First-principles data

[GGA-PBEsol] AgBiSBr₂ (space group Cmcm): θD^el = 183.4 K
[GGA-PBEsol] Ga₃PAsSb (space group P3m1): θD^el = 317.2 K
[GGA-PBEsol] FeB-type titanium monoboride: θD^el = 980.9 K [experiment: Debye temperature 662 K (calorimetric, traces of TiB2, low-temperature specific heat)]
[GGA-PBEsol] K₂GaScO₄ (space group P2/m): θD^el = 543.6 K
[GGA-PBEsol] Mg2SiGeP4 (space group I-4): θD^el = 409.8 K
[GGA-PBEsol] Cs2AgRhCl6 (space group P-3m1): θD^el = 120.8 K
[SevenNet-l3i5+D3(BJ) (machine-learned potential)] Sr₂OBr₂ (space group Ibam): θD^el = 169.1 K
[GGA-PBEsol] BaHfAs₂ (space group R3̄m): θD^el = 258.8 K
[GGA-PBEsol] TaZnGaMg (space group I4̄m2): θD^el = 325.7 K
[GGA-PBEsol] Cd₂Pb₂BiAs₃ (space group C2): θD^el = 152.5 K
[HSE06 hybrid DFT] TiPd₂Sb (space group P4/mmm): θD^el = 310.0 K
[GGA-PBEsol] YRuGa (space group P6̄m2): θD^el = 268.6 K